| formula | case | theory | remark | result |
|---|---|---|---|---|
| hydroxylated monoclinic HfO2 (001) facet with 7.6 μ-OH groups per nm² | surface O atom (bonded to 2 Hf, and to N of the adsorbate; accepting an H bond from O; 0.2 Å below the adsorbate-free surface's top heavy atom) beside reacted NF3 (split into NO (with O from the slab, on O) and 3 × F (on Hf)), adsorbed at a surface density of 0.95 × 10¹⁴ per cm² | r2SCAN ΔSCF on r2SCAN+rVV10 geometries | its lab check passed, but had no case like this; other products may be lower; less sure, as electrons probably drifted into a level that the hole pulls down | E_B(O 1s) (adsorbate-free surface E_vac = 0, calibrated to one experimental line) 536.74 eV; O 1s CLS relative to the substrate component 1.43 eV; final-state contribution to the O 1s core-level shift relative to the substrate peak 0.10 eV |
| siloxane-bridged α-quartz SiO2(0001), bare | surface O atom (bonded to Si, and to Hf of the adsorbate; 1.5 Å above the adsorbate-free surface's top heavy atom) beside the adsorbed product of the step Hf(NEtMe)4 → Hf(NEtMe)3* + NEtMe*, adsorbed at a surface density of 0.70 × 10¹⁴ per cm² | PBEsol ΔSCF on r2SCAN+rVV10 geometries | its lab check passed, but had no case like this; the product may have lower forms | E_B(O 1s) (adsorbate-free surface E_vac = 0, calibrated to one experimental line) 535.70 eV; O 1s CLS relative to the substrate component -2.58 eV |